Relaxed structures from a DFT study of the reaction O-H* + Ta(OEt)5 → O-Ta(OEt)4* + EtOH (first ligand exchange) on hydroxylated α-Al2O3(0001), with 15.3 bridging OH per nm²

They can include metastable forms, forms that only their symmetry keeps from distorting, and reference structures, such as a clean host or a free molecule. Many lattices were held, and may come from another functional. Learned potentials proposed many of the starting structures, and made any amorphous part.

A slab (49 Al, 10 C, 46 H, 89 O and 1 Ta atoms), relaxed in r2SCAN+rVV10 with the first 35 atoms held:
195
Lattice="12.5758 0 0 -6.2879 10.891 0 0 0 27.5" pbc="T T F"
Al 0.001 0 6
Al 8.085 1.556 6
Al 3.594 3.112 6
Al -0.897 4.668 6
Al 7.187 6.224 6
Al 2.696 7.78 6
Al -1.796 9.335 6
O 11.002 0.59 6.137
O 1.299 1.069 6.137
O 3.871 1.453 6.137
O 6.511 2.146 6.137
O 9.383 2.625 6.137
O -0.621 3.009 6.137
O 2.019 3.702 6.137
O 4.892 4.181 6.137
O 7.464 4.565 6.137
O -2.472 5.258 6.137
O 0.401 5.737 6.137
O 2.972 6.121 6.137
O 5.612 6.814 6.137
O -4.091 7.293 6.137
O -1.519 7.677 6.137
O 1.121 8.369 6.137
O 3.994 8.848 6.137
O 6.565 9.233 6.137
O -3.37 9.925 6.137
O -0.498 10.404 6.137
O 2.074 10.789 6.137
Al 5.391 1.038 7.002
Al 0.899 2.594 7.002
Al 8.984 4.149 7.002
Al 4.492 5.705 7.002
Al 0.001 7.261 7.002
Al -4.491 8.817 7.002
Al 3.594 10.373 7.002
Al 2.695 0.519 7.281
Al 10.78 2.074 7.279
Al 6.29 3.631 7.279
Al 1.798 5.186 7.278
Al -2.695 6.743 7.277
Al 5.391 8.298 7.279
Al 0.899 9.855 7.277
O 4.276 0.069 8.279
O 6.789 0.557 8.275
O 9.6 0.928 8.275
O -0.214 1.622 8.278
O 2.296 2.123 8.287
O 5.11 2.489 8.28
O 7.87 3.176 8.276
O 10.379 3.67 8.271
O 0.62 4.045 8.284
O 3.377 4.731 8.28
O 5.887 5.223 8.279
O 8.699 5.6 8.275
O -1.118 6.292 8.273
O 1.398 6.78 8.277
O 4.204 7.151 8.277
O 6.974 7.848 8.275
O -3.092 8.341 8.277
O -0.284 8.712 8.276
O 2.481 9.399 8.277
O 4.993 9.891 8.278
O -4.773 10.269 8.278
Al 8.088 1.552 9.149
Al -0.907 4.665 9.145
Al 2.695 7.776 9.145
Al 0.004 0 9.151
Al 3.603 3.113 9.152
Al 7.188 6.224 9.151
Al -1.798 9.339 9.15
Al 5.393 1.038 9.61
Al 0.899 2.598 9.615
Al 8.975 4.147 9.607
Al 4.498 5.701 9.611
Al -0.012 7.271 9.596
Al -4.491 8.817 9.609
Al 3.594 10.364 9.606
O -0.631 3.231 10.447
O 0.184 5.638 10.438
O 5.805 6.717 10.439
O 8.365 0.112 10.458
O 11.189 0.468 10.461
O 1.115 0.968 10.466
O 3.864 1.676 10.455
O 6.704 2.028 10.46
O 9.202 2.513 10.455
O 2.219 3.615 10.503
O 4.686 4.073 10.483
O 7.462 4.786 10.454
O -2.293 5.141 10.462
O 2.973 6.31 10.475
O 8.302 7.187 10.463
O -1.522 7.904 10.459
O 1.31 8.249 10.455
O 3.808 8.725 10.461
O 6.57 9.456 10.464
O -3.186 9.815 10.467
O -0.68 10.296 10.461
Al 1.72 5.206 11.341
Al 2.697 0.519 11.398
Al 10.783 2.066 11.375
Al 6.308 3.624 11.408
Al -2.693 6.742 11.384
Al 5.399 8.284 11.385
Al 0.906 9.843 11.382
Al 12.555 0.009 11.718
Al 8.072 1.567 11.714
Al 3.597 3.108 11.72
Al -0.936 4.68 11.72
Al 7.174 6.233 11.719
Al 2.684 7.783 11.712
Al -1.815 9.354 11.716
O 5.143 2.63 12.54
O 0.627 4.229 12.512
O 6.041 5.105 12.503
O 6.954 0.428 12.61
H 4.821 0.613 12.64
O 9.615 1.086 12.559
O -0.42 1.539 12.607
O 2.46 2.009 12.607
H 0.341 2.147 12.607
O 7.677 3.076 12.621
O -2.044 3.543 12.608
O 8.721 5.764 12.553
O -1.32 6.211 12.617
O 1.571 6.635 12.557
H -0.557 6.816 12.635
O 4.221 7.293 12.56
O 6.768 7.753 12.63
O -2.939 8.224 12.608
O -0.273 8.875 12.569
O 2.282 9.305 12.615
O 5.144 9.761 12.603
H 3.039 9.918 12.641
O -4.767 10.444 12.578
O -2.211 10.875 12.618
H 8.41 3.714 12.657
H 3.964 5.296 12.705
H 7.526 8.364 12.658
O 3.292 4.599 12.906
H 7.371 0.142 13.429
H -1.644 3.266 13.437
H 5.826 5.048 13.45
H -2.538 7.922 13.428
H 5.539 9.461 13.427
H 9.769 1.374 13.459
H 2.844 1.809 13.475
H 5.3 2.818 13.468
H 0.81 4.253 13.467
H 8.871 5.986 13.473
H 1.882 6.438 13.456
H 4.332 7.517 13.487
H -0.139 9.181 13.468
H -4.612 10.748 13.474
H 1.545 8.691 14.819
O 5.073 5.108 14.938
H -0.252 2.582 14.966
H 7.567 4.221 14.956
H 0.397 6.448 15.044
H 1.307 1.772 15.087
O 3.727 2.565 15.109
O 1.369 3.828 15.065
Ta 3.232 4.453 15.117
H -2.554 10.771 15.06
O 2.442 6.25 15.153
H 6.533 6.512 15.174
H 5.516 1.59 15.364
C 0.729 2.632 15.455
C 6.13 5.642 15.712
C 1.23 6.756 15.694
C 1.296 8.265 15.796
C 4.544 1.701 15.871
C 7.214 4.601 15.92
C 3.888 0.345 16.039
H 0.336 8.666 16.138
H 2.926 0.447 16.549
H 6.829 3.757 16.498
H 8.061 5.034 16.463
H 2.068 8.576 16.507
H -1.765 10.579 16.642
H 5.736 5.993 16.674
H 1.052 6.298 16.676
H 4.73 2.169 16.849
C 0.579 2.555 16.959
O 3.415 4.481 17.017
H 0.065 1.63 17.24
H -0.004 3.401 17.332
H 1.558 2.576 17.445
H 3.271 6.423 17.671
C 3.446 5.414 18.072
H 4.45 5.405 18.518
H 1.406 5.092 18.713
C 2.416 5.07 19.13
H 2.599 4.069 19.529
H 2.468 5.786 19.954

A slab (49 Al, 10 C, 46 H, 89 O and 1 Ta atoms), relaxed in r2SCAN+rVV10 with the first 35 atoms held:
195
Lattice="12.5758 0 0 -6.2879 10.891 0 0 0 27.5" pbc="T T F"
Al 0.001 0 6
Al 8.085 1.556 6
Al 3.594 3.112 6
Al -0.897 4.668 6
Al 7.187 6.224 6
Al 2.696 7.78 6
Al -1.796 9.335 6
O 11.002 0.59 6.137
O 1.299 1.069 6.137
O 3.871 1.453 6.137
O 6.511 2.146 6.137
O 9.383 2.625 6.137
O -0.621 3.009 6.137
O 2.019 3.702 6.137
O 4.892 4.181 6.137
O 7.464 4.565 6.137
O -2.472 5.258 6.137
O 0.401 5.737 6.137
O 2.972 6.121 6.137
O 5.612 6.814 6.137
O -4.091 7.293 6.137
O -1.519 7.677 6.137
O 1.121 8.369 6.137
O 3.994 8.848 6.137
O 6.565 9.233 6.137
O -3.37 9.925 6.137
O -0.498 10.404 6.137
O 2.074 10.788 6.137
Al 5.39 1.038 7.002
Al 0.899 2.594 7.002
Al 8.984 4.149 7.002
Al 4.492 5.705 7.002
Al 0.001 7.261 7.002
Al -4.49 8.817 7.002
Al 3.594 10.373 7.002
Al 2.695 0.518 7.281
Al 10.78 2.073 7.28
Al 6.29 3.63 7.279
Al 1.798 5.187 7.278
Al -2.696 6.743 7.278
Al 5.391 8.298 7.28
Al 0.899 9.855 7.278
O 4.276 0.068 8.279
O 6.789 0.557 8.275
O 9.6 0.929 8.277
O -0.214 1.623 8.279
O 2.296 2.122 8.287
O 5.11 2.489 8.281
O 7.871 3.175 8.277
O 10.38 3.67 8.274
O 0.62 4.045 8.284
O 3.379 4.731 8.278
O 5.887 5.222 8.279
O 8.7 5.599 8.276
O -1.118 6.292 8.273
O 1.397 6.782 8.275
O 4.206 7.151 8.277
O 6.974 7.847 8.276
O -3.093 8.34 8.277
O -0.285 8.712 8.278
O 2.479 9.399 8.277
O 4.992 9.892 8.278
O -4.773 10.268 8.277
Al -0.905 4.667 9.144
Al 2.695 7.777 9.146
Al 0.004 0 9.152
Al 8.089 1.551 9.15
Al 3.602 3.114 9.15
Al 7.188 6.223 9.151
Al -1.799 9.338 9.152
Al 5.392 1.035 9.61
Al 0.902 2.595 9.614
Al 8.977 4.147 9.608
Al 4.497 5.704 9.608
Al -0.012 7.275 9.596
Al -4.492 8.816 9.611
Al 3.594 10.365 9.608
O 0.186 5.643 10.438
O 5.809 6.709 10.443
O 8.366 0.114 10.461
O 11.188 0.472 10.464
O 1.113 0.963 10.462
O 3.864 1.674 10.455
O 6.703 2.028 10.459
O 9.201 2.515 10.459
O -0.622 3.234 10.454
O 2.22 3.617 10.496
O 4.687 4.076 10.484
O 7.461 4.785 10.456
O -2.292 5.141 10.466
O 2.964 6.311 10.46
O 8.302 7.185 10.463
O -1.522 7.902 10.461
O 1.307 8.248 10.462
O 3.806 8.727 10.456
O 6.568 9.455 10.465
O -3.187 9.813 10.468
O -0.679 10.295 10.461
Al 1.727 5.208 11.325
Al 2.693 0.513 11.405
Al 10.783 2.067 11.378
Al 6.301 3.622 11.392
Al -2.694 6.74 11.388
Al 5.398 8.289 11.392
Al 0.908 9.844 11.387
Al 12.555 0.009 11.722
Al 8.07 1.573 11.718
Al 3.595 3.088 11.719
Al -0.929 4.68 11.718
Al 7.168 6.235 11.718
Al 2.685 7.784 11.713
Al -1.814 9.354 11.715
O 5.145 2.621 12.543
O 0.64 4.236 12.527
O 6.009 5.115 12.528
O 4.234 7.311 12.514
O 6.959 0.428 12.615
H 4.808 0.622 12.649
O 9.613 1.098 12.566
O -0.41 1.545 12.611
O 2.433 2.004 12.575
H 0.357 2.148 12.59
O 7.666 3.09 12.621
O -2.034 3.543 12.611
O 8.71 5.759 12.56
O -1.32 6.203 12.624
O 1.591 6.62 12.576
O 6.771 7.755 12.628
O -2.938 8.22 12.607
O -0.275 8.876 12.575
O 2.277 9.299 12.626
O 5.137 9.773 12.6
O -4.772 10.439 12.583
O -2.213 10.872 12.615
H 8.402 3.726 12.661
H 4.059 5.209 12.682
H -0.567 6.819 12.656
H 7.527 8.368 12.661
H 3.043 9.9 12.653
O 3.329 4.572 12.897
H 7.388 0.138 13.425
H -1.621 3.245 13.427
H -2.543 7.932 13.435
H 5.496 9.456 13.434
H 9.763 1.391 13.466
H 2.712 1.874 13.5
H 5.336 2.872 13.453
H 0.802 4.476 13.452
H 6.051 4.895 13.47
H 8.862 6 13.475
H 1.953 6.44 13.458
H 4.33 7.305 13.47
H -0.15 9.22 13.462
H -4.626 10.757 13.476
H 0.306 2.588 14.749
O 3.174 6.391 14.937
H 0.921 7.832 14.943
O 5.291 4.341 15.027
H -2.903 10.64 14.979
H 5.141 1.479 15.057
O 3.321 2.454 15.104
Ta 3.336 4.436 15.087
H -1.214 4.605 15.091
H 6.86 6.494 15.096
O 1.398 4.275 15.165
H 3.314 8.387 15.366
H 7.249 4.016 15.508
C 0.448 3.306 15.568
C 4.256 1.577 15.705
C 2.867 7.475 15.789
C 3.636 0.214 15.937
C -0.863 3.983 15.922
C 6.376 4.546 15.914
C 1.368 7.66 15.927
C 6.666 6.027 16.068
H -1.631 3.237 16.154
H 0.844 2.741 16.422
H 0.905 6.77 16.359
H 5.808 6.534 16.52
H -1.945 10.449 16.456
H 2.735 0.3 16.551
H 1.15 8.52 16.568
H 4.596 2.014 16.656
H 7.538 6.181 16.712
H -0.745 4.633 16.794
H 3.327 7.296 16.772
H 6.123 4.102 16.886
O 3.489 4.578 16.987
H 1.59 4.741 17.758
C 2.623 4.577 18.098
H 2.463 2.429 18.212
H 2.894 5.418 18.75
C 2.733 3.269 18.857
H 3.757 3.116 19.207
H 2.066 3.273 19.724

A slab (49 Al, 8 C, 40 H, 88 O and 1 Ta atoms), relaxed in r2SCAN+rVV10 with the first 35 atoms held:
186
Lattice="12.5758 0 0 -6.2879 10.891 0 0 0 27.5" pbc="T T F"
Al 0.001 0 6
Al 8.085 1.556 6
Al 3.594 3.112 6
Al -0.897 4.668 6
Al 7.187 6.224 6
Al 2.696 7.78 6
Al -1.796 9.335 6
O 11.002 0.59 6.137
O 1.299 1.069 6.137
O 3.871 1.453 6.137
O 6.511 2.146 6.137
O 9.383 2.625 6.137
O -0.621 3.009 6.137
O 2.019 3.702 6.137
O 4.892 4.181 6.137
O 7.464 4.565 6.137
O -2.472 5.258 6.137
O 0.401 5.737 6.137
O 2.972 6.121 6.137
O 5.612 6.814 6.137
O -4.091 7.293 6.137
O -1.519 7.677 6.137
O 1.121 8.369 6.137
O 3.994 8.848 6.137
O 6.565 9.233 6.137
O -3.37 9.925 6.137
O -0.498 10.404 6.137
O 2.074 10.789 6.137
Al 5.391 1.038 7.002
Al 0.899 2.594 7.002
Al 8.984 4.149 7.002
Al 4.492 5.705 7.002
Al 0.001 7.261 7.002
Al -4.491 8.817 7.002
Al 3.594 10.373 7.002
Al 2.696 0.518 7.28
Al 10.78 2.074 7.279
Al 6.29 3.631 7.278
Al 1.798 5.187 7.279
Al -2.695 6.743 7.277
Al 5.39 8.299 7.281
Al 0.9 9.855 7.278
O 4.278 0.068 8.28
O 6.789 0.559 8.276
O 9.6 0.931 8.277
O -0.213 1.621 8.279
O 2.296 2.119 8.286
O 5.109 2.489 8.279
O 7.869 3.177 8.278
O 10.379 3.67 8.272
O 0.62 4.042 8.283
O 3.375 4.73 8.282
O 5.885 5.222 8.278
O 8.697 5.599 8.274
O -1.116 6.291 8.273
O 1.4 6.78 8.277
O 4.203 7.15 8.282
O 6.972 7.847 8.276
O -3.092 8.34 8.275
O -0.281 8.711 8.276
O 2.479 9.402 8.276
O 4.992 9.894 8.277
O -4.772 10.269 8.279
Al 3.601 3.11 9.148
Al -0.902 4.666 9.14
Al 7.184 6.224 9.147
Al -1.793 9.335 9.148
Al 8.089 1.553 9.15
Al 2.693 7.782 9.155
Al -6.286 10.89 9.155
Al 5.396 1.036 9.608
Al 0.895 2.594 9.613
Al 8.975 4.148 9.604
Al 4.488 5.706 9.612
Al 0 7.265 9.6
Al -4.492 8.82 9.606
Al 3.594 10.368 9.608
O -0.633 3.228 10.449
O 0.195 5.628 10.44
O 5.804 6.71 10.449
O 8.364 0.12 10.458
O 11.189 0.475 10.465
O 1.114 0.968 10.47
O 3.869 1.674 10.456
O 6.697 2.036 10.462
O 9.196 2.519 10.459
O 2.211 3.597 10.506
O 4.687 4.076 10.479
O 7.461 4.792 10.455
O -2.294 5.144 10.458
O 2.962 6.306 10.483
O 8.309 7.187 10.453
O -1.515 7.901 10.458
O 1.315 8.247 10.457
O 3.806 8.733 10.452
O 6.569 9.461 10.458
O -3.18 9.812 10.464
O -0.675 10.295 10.462
Al 2.697 0.508 11.385
Al 10.776 2.067 11.381
Al 6.292 3.642 11.392
Al 1.741 5.184 11.369
Al -2.69 6.743 11.378
Al 5.398 8.302 11.394
Al 0.919 9.838 11.38
Al 12.554 0.014 11.731
Al 8.059 1.579 11.717
Al 3.595 3.107 11.712
Al -0.94 4.678 11.701
Al 7.188 6.253 11.71
Al 2.712 7.772 11.732
Al -1.805 9.353 11.713
O 0.599 4.214 12.535
O 6.014 5.157 12.54
O 6.952 0.429 12.609
H 4.837 0.596 12.644
O 9.601 1.102 12.563
O -0.424 1.544 12.627
O 2.476 1.978 12.618
H 0.321 2.171 12.633
O 5.134 2.652 12.558
O 7.657 3.105 12.616
O -2.049 3.55 12.607
H 8.402 3.73 12.645
O 8.72 5.764 12.556
O -1.315 6.211 12.609
H 4.525 6.426 12.577
O 1.555 6.645 12.559
H -0.567 6.836 12.601
O 4.253 7.358 12.585
O 6.793 7.774 12.607
O -2.932 8.223 12.6
H 7.542 8.395 12.632
O -0.266 8.872 12.57
O 2.288 9.301 12.614
O 5.123 9.777 12.582
H 3.051 9.907 12.638
O -4.764 10.434 12.565
O -2.205 10.87 12.623
O 3.197 4.569 12.822
H 7.374 0.146 13.426
H 2.916 1.666 13.417
H -1.633 3.266 13.426
H -2.54 7.937 13.43
H 5.388 9.418 13.433
H 9.771 1.367 13.468
H 5.347 2.891 13.467
H 0.7 4.476 13.465
H 6.121 4.923 13.471
H 8.858 6.017 13.469
H 1.594 6.518 13.51
H -0.12 9.195 13.461
H -4.616 10.685 13.478
Ta 3.288 4.576 14.682
H 3.569 8.811 14.817
H -1.21 5.406 14.942
H 5.307 7.035 14.877
H 1.205 2.14 14.968
O 5.187 4.254 14.979
O 1.39 4.886 15.016
H 2.929 0.26 15.089
H 7.798 3.822 15.064
O 3.071 2.848 15.526
O 3.497 6.275 15.548
C 4.603 7.157 15.709
C 4.095 8.582 15.748
C 1.927 2.049 15.791
H -0.972 3.887 15.838
H 7.473 5.408 15.802
C 7.388 4.325 15.945
C -0.849 4.975 15.882
H 4.931 9.28 15.866
C 2.362 0.607 15.962
C 5.937 3.935 16.139
C 0.606 5.331 16.106
H -4.795 10.847 16.101
H 0.739 6.418 16.204
H 5.837 2.856 16.323
H 5.119 6.902 16.645
H 3.409 8.727 16.587
H 1.435 2.409 16.705
H -1.465 5.352 16.704
H 3.016 0.502 16.832
H 7.979 4.046 16.821
H 5.507 4.456 17.006
H 0.981 4.876 17.034

A slab (49 Al, 8 C, 40 H, 88 O and 1 Ta atoms), relaxed in r2SCAN+rVV10 with the first 35 atoms held:
186
Lattice="12.5758 0 0 -6.2879 10.891 0 0 0 27.5" pbc="T T F"
Al 0.001 0 6
Al 8.085 1.556 6
Al 3.594 3.112 6
Al -0.897 4.668 6
Al 7.187 6.224 6
Al 2.696 7.78 6
Al -1.796 9.335 6
O 11.002 0.59 6.137
O 1.299 1.069 6.137
O 3.871 1.453 6.137
O 6.511 2.146 6.137
O 9.383 2.625 6.137
O -0.621 3.009 6.137
O 2.019 3.702 6.137
O 4.892 4.181 6.137
O 7.464 4.565 6.137
O -2.472 5.258 6.137
O 0.401 5.737 6.137
O 2.972 6.121 6.137
O 5.612 6.814 6.137
O -4.091 7.293 6.137
O -1.519 7.677 6.137
O 1.121 8.369 6.137
O 3.994 8.848 6.137
O 6.565 9.233 6.137
O -3.37 9.925 6.137
O -0.498 10.404 6.137
O 2.074 10.789 6.137
Al 5.391 1.038 7.002
Al 0.899 2.594 7.002
Al 8.984 4.149 7.002
Al 4.492 5.705 7.002
Al 0.001 7.261 7.002
Al -4.491 8.817 7.002
Al 3.594 10.373 7.002
Al 2.696 0.518 7.281
Al 10.78 2.074 7.279
Al 6.289 3.63 7.279
Al 1.798 5.187 7.279
Al -2.695 6.743 7.277
Al 5.39 8.299 7.281
Al 0.901 9.855 7.278
O 4.278 0.069 8.28
O 6.789 0.559 8.276
O 9.601 0.931 8.277
O -0.213 1.622 8.279
O 2.296 2.12 8.288
O 5.109 2.489 8.28
O 7.869 3.177 8.277
O 10.38 3.67 8.272
O 0.621 4.042 8.283
O 3.376 4.73 8.283
O 5.885 5.222 8.279
O 8.698 5.599 8.274
O -1.116 6.29 8.273
O 1.4 6.78 8.277
O 4.203 7.149 8.281
O 6.972 7.847 8.275
O -3.091 8.34 8.275
O -0.281 8.711 8.276
O 2.479 9.402 8.276
O 4.993 9.894 8.276
O -4.771 10.27 8.278
Al 8.089 1.553 9.15
Al -0.901 4.666 9.14
Al 7.184 6.223 9.147
Al -1.793 9.335 9.148
Al 3.601 3.11 9.151
Al 2.694 7.782 9.154
Al -6.285 10.889 9.155
Al 5.394 1.035 9.61
Al 0.897 2.593 9.614
Al 8.975 4.149 9.604
Al 4.489 5.705 9.611
Al 0 7.267 9.599
Al -4.49 8.819 9.606
Al 3.595 10.369 9.608
O 0.194 5.63 10.44
O 5.805 6.71 10.448
O 8.365 0.121 10.459
O 11.189 0.475 10.464
O 1.115 0.966 10.468
O 3.868 1.675 10.459
O 6.697 2.036 10.462
O 9.196 2.519 10.459
O -0.63 3.229 10.451
O 2.211 3.6 10.508
O 4.685 4.077 10.483
O 7.461 4.791 10.455
O -2.294 5.143 10.458
O 2.962 6.306 10.481
O 8.309 7.187 10.453
O -1.514 7.901 10.457
O 1.316 8.247 10.458
O 3.806 8.733 10.452
O 6.568 9.46 10.457
O -3.178 9.811 10.463
O -0.674 10.295 10.462
Al 2.698 0.506 11.389
Al 10.776 2.066 11.38
Al 6.29 3.64 11.393
Al 1.739 5.187 11.364
Al -2.69 6.744 11.376
Al 5.399 8.301 11.393
Al 0.919 9.839 11.381
Al 12.556 0.012 11.729
Al 8.059 1.579 11.716
Al 3.592 3.105 11.72
Al -0.94 4.678 11.703
Al 7.189 6.25 11.71
Al 2.714 7.773 11.729
Al -1.805 9.354 11.714
O 0.6 4.22 12.541
O 6.014 5.156 12.537
O 6.954 0.429 12.609
O 9.602 1.105 12.565
O -0.42 1.545 12.623
O 2.461 1.979 12.607
H 0.328 2.169 12.62
O 5.134 2.648 12.558
O 7.657 3.104 12.615
O -2.045 3.55 12.613
H 8.401 3.731 12.643
O 8.722 5.762 12.555
O -1.313 6.213 12.608
H 4.524 6.423 12.572
O 1.558 6.644 12.556
H -0.566 6.838 12.601
O 4.253 7.356 12.583
O 6.793 7.772 12.608
O -2.931 8.221 12.599
H 7.541 8.394 12.63
O -0.266 8.873 12.572
O 2.289 9.301 12.614
O 5.124 9.777 12.581
H 3.052 9.908 12.639
O -4.763 10.426 12.559
O -2.21 10.867 12.624
H 4.824 0.601 12.653
O 3.2 4.559 12.844
H 7.377 0.148 13.426
H -1.618 3.256 13.422
H -2.535 7.929 13.425
H 5.393 9.421 13.432
H 9.766 1.38 13.468
H 2.823 1.701 13.455
H 5.348 2.892 13.466
H 0.701 4.491 13.468
H 6.104 4.923 13.47
H 8.86 6.016 13.468
H 1.621 6.505 13.504
H -0.124 9.203 13.461
H -4.595 10.661 13.472
Ta 3.28 4.586 14.704
H 0.893 1.299 14.813
H 5.335 7.022 14.838
H 3.617 8.817 14.801
H -1.247 5.405 14.918
H 7.801 3.808 15.033
O 5.187 4.248 14.964
O 1.39 4.968 15.043
H 2.245 0.34 15.493
O 3.004 2.877 15.549
O 3.53 6.287 15.552
C 1.439 1.046 15.727
H 7.484 5.421 15.712
H 0.691 6.777 15.717
C 4.65 7.159 15.683
C 4.159 8.589 15.721
H 5.008 9.277 15.816
C 7.401 4.344 15.899
C -0.833 5.253 15.92
C 0.612 5.709 15.967
C 5.951 3.964 16.124
H -0.913 4.193 16.18
H 5.854 2.891 16.342
H 0.745 0.551 16.413
C 2.015 2.29 16.373
H 1.216 3.018 16.562
H -1.433 5.824 16.636
H 5.18 6.904 16.611
H 3.493 8.75 16.574
H 8.002 4.102 16.779
H 5.536 4.513 16.981
H 1.032 5.587 16.974
H 2.48 2.04 17.335

A slab (49 Al, 8 C, 40 H, 88 O and 1 Ta atoms), relaxed in r2SCAN+rVV10 with the first 35 atoms held:
186
Lattice="12.5758 0 0 -6.2879 10.891 0 0 0 27.5" pbc="T T F"
Al 0.001 0 6
Al 8.085 1.556 6
Al 3.594 3.112 6
Al -0.897 4.668 6
Al 7.187 6.224 6
Al 2.696 7.78 6
Al -1.796 9.335 6
O 11.002 0.59 6.137
O 1.299 1.069 6.137
O 3.871 1.453 6.137
O 6.511 2.146 6.137
O 9.383 2.625 6.137
O -0.621 3.009 6.137
O 2.019 3.702 6.137
O 4.892 4.181 6.137
O 7.464 4.565 6.137
O -2.472 5.258 6.137
O 0.401 5.737 6.137
O 2.972 6.121 6.137
O 5.612 6.814 6.137
O -4.091 7.293 6.137
O -1.519 7.677 6.137
O 1.121 8.369 6.137
O 3.994 8.848 6.137
O 6.565 9.233 6.137
O -3.37 9.925 6.137
O -0.498 10.404 6.137
O 2.074 10.789 6.137
Al 5.391 1.038 7.002
Al 0.899 2.594 7.002
Al 8.984 4.149 7.002
Al 4.492 5.705 7.002
Al 0.001 7.261 7.002
Al -4.491 8.817 7.002
Al 3.594 10.373 7.002
Al 2.696 0.518 7.281
Al 10.78 2.074 7.279
Al 6.29 3.631 7.279
Al 1.798 5.187 7.279
Al -2.695 6.743 7.277
Al 5.39 8.299 7.281
Al 0.9 9.855 7.278
O 4.277 0.068 8.28
O 6.788 0.559 8.276
O 9.6 0.931 8.277
O -0.213 1.621 8.279
O 2.296 2.12 8.287
O 5.109 2.489 8.279
O 7.869 3.177 8.278
O 10.379 3.67 8.272
O 0.62 4.042 8.283
O 3.375 4.73 8.282
O 5.885 5.222 8.279
O 8.698 5.599 8.274
O -1.116 6.291 8.273
O 1.4 6.78 8.277
O 4.203 7.15 8.281
O 6.972 7.847 8.276
O -3.092 8.34 8.275
O -0.281 8.711 8.276
O 2.479 9.402 8.276
O 4.992 9.894 8.277
O -4.772 10.269 8.279
Al 3.601 3.11 9.149
Al -0.902 4.666 9.14
Al 7.184 6.223 9.147
Al -1.794 9.335 9.148
Al 8.088 1.553 9.15
Al 2.693 7.782 9.154
Al -6.285 10.89 9.156
Al 5.394 1.036 9.609
Al 0.895 2.593 9.614
Al 8.975 4.148 9.604
Al 4.489 5.705 9.611
Al 0 7.267 9.599
Al -4.492 8.819 9.606
Al 3.594 10.369 9.608
O 0.194 5.63 10.44
O 5.804 6.709 10.45
O 8.364 0.12 10.458
O 11.189 0.475 10.465
O 1.114 0.967 10.469
O 3.868 1.675 10.456
O 6.697 2.036 10.461
O 9.196 2.519 10.46
O -0.631 3.228 10.451
O 2.21 3.6 10.506
O 4.686 4.077 10.48
O 7.461 4.791 10.456
O -2.294 5.143 10.459
O 2.962 6.306 10.48
O 8.308 7.186 10.453
O -1.515 7.901 10.458
O 1.315 8.248 10.457
O 3.806 8.733 10.452
O 6.569 9.461 10.459
O -3.18 9.811 10.463
O -0.676 10.295 10.462
Al 2.697 0.507 11.387
Al 10.777 2.066 11.381
Al 6.29 3.64 11.392
Al 1.74 5.187 11.364
Al -2.69 6.743 11.377
Al 5.398 8.301 11.394
Al 0.918 9.839 11.381
Al 12.554 0.012 11.731
Al 8.059 1.578 11.716
Al 3.592 3.106 11.715
Al -0.939 4.677 11.702
Al 7.189 6.251 11.71
Al 2.713 7.774 11.729
Al -1.806 9.354 11.714
O 0.6 4.219 12.539
O 6.013 5.155 12.54
O 6.952 0.43 12.608
H 4.828 0.6 12.648
O 9.601 1.103 12.564
O -0.423 1.542 12.626
O 2.466 1.978 12.61
H 0.328 2.163 12.635
O 5.132 2.649 12.556
O 7.656 3.104 12.616
O -2.046 3.55 12.612
H 8.401 3.73 12.643
O 8.721 5.762 12.555
O -1.314 6.211 12.61
H 4.522 6.424 12.575
O 1.554 6.646 12.556
H -0.567 6.836 12.602
O 4.252 7.357 12.584
O 6.793 7.771 12.609
O -2.933 8.221 12.599
H 7.541 8.393 12.634
O -0.267 8.872 12.571
O 2.288 9.301 12.615
O 5.122 9.776 12.58
H 3.05 9.908 12.641
O -4.765 10.431 12.566
O -2.21 10.869 12.622
O 3.199 4.57 12.831
H 7.371 0.149 13.427
H 2.871 1.693 13.436
H -1.619 3.254 13.422
H -2.54 7.932 13.427
H 5.385 9.42 13.434
H 9.768 1.372 13.467
H 5.344 2.884 13.466
H 0.701 4.498 13.464
H 6.118 4.917 13.47
H 8.861 6.013 13.469
H 1.628 6.506 13.503
H -0.121 9.192 13.463
H -4.605 10.692 13.474
Ta 3.277 4.571 14.69
H 5.33 7.008 14.848
H 3.611 8.802 14.821
H -1.267 5.294 14.931
H 7.808 3.881 15.037
O 5.172 4.219 14.978
O 1.389 4.954 15.022
H 0.984 2.403 15.193
O 2.991 2.825 15.465
H 2.029 1.038 15.629
O 3.527 6.266 15.561
H 7.425 5.486 15.702
H 0.63 6.753 15.652
C 4.645 7.139 15.694
C 4.155 8.57 15.74
C 1.827 2.102 15.828
H 5.003 9.257 15.837
C 7.387 4.41 15.898
C -0.829 5.179 15.928
C 0.597 5.691 15.936
C 5.956 3.97 16.132
H -0.86 4.123 16.215
H 5.904 2.895 16.353
H -1.437 5.744 16.641
H 5.178 6.882 16.621
H 3.489 8.726 16.594
H 8.001 4.2 16.779
H 1.039 5.62 16.939
H 5.522 4.503 16.99
C 1.5 2.296 17.293
H 1.278 3.346 17.499
H 0.628 1.698 17.573
H 2.344 1.993 17.918
